Calculated properties

CuMnO2 in C2/m / optB86b-vdW / isotropic shear modulus 40.6 GPa / E (polycrystalline average) 109 GPa / Poisson's ratio (polycrystalline average) 0.345 / C11 114 GPa / C12 54.3 GPa / C13 85.6 GPa
Yb2Ni12P7 in P-6 / PBE0 / magnetization M 0.00 μ_B/atom